DFT results

Pb<sub>4</sub>Te<sub>4</sub>SeS (P2/m) / r2SCAN+rVV10 / formation energy -0.29 eV/atom
PdAuMg (I4mm) / LAK / density of states within about 0.2 eV of the Fermi level 0.320 states/eV per atom / mean Fermi velocity 8.322 10⁵ m/s
MgAu<sub>2</sub>SiO<sub>4</sub> (C2/m) / DFT-HSE06 / computed band gap 1.20 eV
Au<sub>2</sub>Tl<sub>2</sub>Se<sub>3</sub>S (Amm2), -1.2% uniaxial strain parallel to [010] / DFT-PBEsol (remark: without LO-TO splitting) / highest zone-center phonon frequency 300 cm-1
ordered K<sub>2</sub>Se<sub>0.5</sub>S<sub>2.5</sub> (Cm) / DFT-PBEsol / formation energy -0.83 eV/atom
CaAg<sub>4</sub>Sb<sub>2</sub> (R-3m) / PET-OMAD-S (machine-learned potential) / volume 21.3 Å³/atom
Zn<sub>2</sub>CdMgS<sub>4</sub> (I-42m) / PET-MAD-S 1.6+D3(BJ) (machine-learned potential) / lowest optical phonon at the zone centre (negative if imaginary) 76.96 cm⁻¹ / mean lattice thermal conductivity at 300 K 11.21 W/(m K) / lattice thermal conductivity across the c axis at 300 K 11.78 W/(m K) / lattice thermal conductivity along the c axis at 300 K 10.09 W/(m K) / mean lattice thermal conductivity at 300 K with a single isotope of each element 11.67 W/(m K)
Ag<sub>2</sub>SrSe<sub>2</sub> (I4/mmm) / DFT (LDA) / mean electron effective mass 0.08 m_e
NbRbK<sub>2</sub>O<sub>4</sub> (I-4) / DFT-PBEsol / elastic constant C33 47.72 GPa / elastic constant C44 12.09 GPa / Poisson's ratio (Hill average) 0.361 / longitudinal speed of sound in a polycrystal 3.950 km/s / transverse speed of sound in a polycrystal 1.844 km/s / elastic Debye temperature 220.0 K
CuCo<sub>4</sub>Nb<sub>3</sub> (I4/mmm), with the lattice vectors of Nb<sub>3</sub>Ru<sub>4</sub>Cu / DFT-PBEsol (remark: without LO-TO splitting) / highest zone-center phonon frequency 195 cm-1
ZnHg<sub>2</sub>Cd<sub>2</sub>S<sub>5</sub> (R3m) / DFT-PBEsol / elastic constant C33 106.2 GPa / elastic constant C44 16.26 GPa / Poisson's ratio (Hill average) 0.366 / longitudinal speed of sound in a polycrystal 3.838 km/s / transverse speed of sound in a polycrystal 1.762 km/s / elastic Debye temperature 205.4 K
CSi2 (I41/amd) / DFT-PBEsol / density of states within about 0.2 eV of the Fermi level 0.221 states/eV per atom
ordered Cd<sub>0.75</sub>Zn<sub>0.25</sub>Se (R3m) / DFT-r2SCAN (remark: without LO-TO splitting) / highest zone-center phonon frequency 222 cm-1
Cu<sub>2</sub>Ir (P-3m1) / PET-MAD-S 1.6 (machine-learned potential) / elastic constant C44 68.37 GPa / Poisson's ratio (Hill average) 0.297 / longitudinal speed of sound in a polycrystal 4.630 km/s / transverse speed of sound in a polycrystal 2.487 km/s / elastic Debye temperature 354.7 K
CuCa (Pm-3m) / DFT-r2SCAN (remark: doubtful: two programs disagree under PBEsol) / electron-phonon coupling constant λ 0.462
In<sub>2</sub>ZnCo<sub>6</sub>Sc<sub>3</sub> (C2/m) / DFT-r2SCAN / density 7.715 g/cm³ / mean distance to the nearest neighbour 2.594 Å / lattice constant a 8.721 Å / lattice constant b 5.949 Å / lattice constant c 6.728 Å / β of the conventional cell 104.9 °
ZrZnCuIn (F-43m) / rSCAN / computed band gap 0.00 eV
TaNb<sub>2</sub>VC<sub>4</sub> (Pmmm) / DFT-HSE06 / density of states within about 0.2 eV of the Fermi level 0.319 states/eV per atom
KGaSnS4 (I-4), -0.75% biaxial strain in the (001) plane / DFT-r2SCAN / computed smallest direct gap 2.980 eV; vs measured: unstrained KGaSnS4 (cubic, Pa-3): band gap 2.1 eV
Bi<sub>3</sub>Ni<sub>4</sub>PTe<sub>4</sub> (P3m1) / optB88-vdW (remark: doubtful: it includes the strain energy of another functional's geometry) / formation energy -0.13 eV/atom
Cu<sub>3</sub>Ni (Pmmm) / AM05 / volume 10.9 Å³/atom
RaBa<sub>5</sub>As<sub>3</sub>I<sub>3</sub> (Cm) / PET-MAD-S 1.6 (machine-learned potential) / shear modulus (Hill average) 12.67 GPa / Young's modulus (Hill average) 32.55 GPa / highest zone-centre vibration of the computed cell 140.0 cm⁻¹ / energy of mixing from Ra2AsI and Ba2AsI in the R-3m structure -15.53 meV/atom / Poisson's ratio (Hill average) 0.284 / longitudinal speed of sound in a polycrystal 2.926 km/s
ordered NbS<sub>0.5</sub>Se<sub>1.5</sub> (P3m1) / HISS / density of states within about 0.2 eV of the Fermi level 0.747 states/eV per atom
SnMgK<sub>2</sub>Se<sub>4</sub> (I-4) / DFT-PBEsol / lowest optical phonon at the zone centre (negative if imaginary) 43.12 cm⁻¹ / mean electronic relative permittivity 5.075 / long-wavelength refractive index (mean over directions) 2.253 / birefringence (extraordinary less ordinary index) -0.072